formula	symmetry	system	theory	remark	result
Al1 Cu2 Ti1	#225	vanadium dopant on a titanium site, 25% V substitution	r2SCAN	doubtful	total magnetization of the cell 2.469 μ_B
Heusler Co₂FeSi	-	Rh(Fe) center, sublattice concentration 1/8	r2SCAN	doubtful	total magnetization of the cell 42.95 μ_B
Al1 As1 In4 P4	#44	Ru(In) center (site 3 of 4), sublattice concentration 1/20	r2SCAN	-	total magnetization of the cell 1 μ_B; highest spin moment of any atom 0.441 μ_B
Ba2 Bi1 O6 Ta1	#148	Nb(Bi) center, sublattice concentration 1/4	PBEsol	-	total magnetization of the cell 2 μ_B
Mn3 Ni2 O8	#12	Sb(Ni) center, sublattice concentration 1/8	PBEsol	doubtful: the moment doesn't fit the electron count, so bands are partly filled on this k-mesh	total magnetization of the cell 21.53 μ_B; highest spin moment of any atom 2.397 μ_B
Ni5Si	Cmmm	neutral Ni vacancy (site 2 of 3), 36-atom cell	r2SCAN	doubtful	total magnetization of the cell 10.33 μ_B
Al2 As1 P1	#160	Al(P)× center (site 2 of 4), 48-site supercell	r2SCAN	doubtful: the moment doesn't fit the electron count, so bands are partly filled on this k-mesh	total magnetization of the cell 1.748 μ_B; highest spin moment of any atom 0.156 μ_B
Cl1 H1 I1 K1	#6	Va(Cl)× center, 32-site supercell	r2SCAN+D3(BJ)	-	total magnetization of the cell 1 μ_B; highest spin moment of any atom 0.608 μ_B
Mg2SiO4	Fd-3m	Rh substituting for Mg, 1 in 8	r2SCAN+D3(BJ)-ATM	-	total magnetization of the cell 1 μ_B; highest spin moment of any atom 0.737 μ_B
Cd4 S5 Te3 Zn4	#156	Br(S) center (site 5 of 5), sublattice concentration 1/15	HSE06	doubtful	total magnetization of the cell 0.000 μ_B; highest spin moment of any atom 0.000 μ_B
beta-NaFeO2-type magnesium silicon nitride	-	B(Si) center, sublattice concentration 1/8	LDA	doubtful: the moment doesn't fit the electron count, so bands are partly filled on this k-mesh	total magnetization of the cell 0.865 μ_B; highest spin moment of any atom 0.173 μ_B
Rb2K2RhO4	C2/m	Pt substituting for Rh, 1 in 4	r2SCAN	-	total magnetization of the cell 11 μ_B; highest spin moment of any atom 1.474 μ_B
Ag1 Fe2 Ga1 Te4	#121	Rh(Fe) center, sublattice concentration 1/8	r2SCANh	-	total magnetization of the cell 1 μ_B; highest spin moment of any atom 3.514 μ_B
MnGa2Se4	I-4	Cr substituting for Mn, 1 in 5	PBEsol	-	total magnetization of the cell 24 μ_B; highest spin moment of any atom 4.192 μ_B
scandium niobate	#30	Hf(Nb) center, sublattice concentration 1/4	r2SCAN+rVV10	-	total magnetization of the cell 1 μ_B; highest spin moment of any atom 0.249 μ_B
MoBiF6	R-3	Pb substituting for Bi, 1 in 4	r2SCAN+rVV10	-	total magnetization of the cell 11 μ_B; highest spin moment of any atom 1.965 μ_B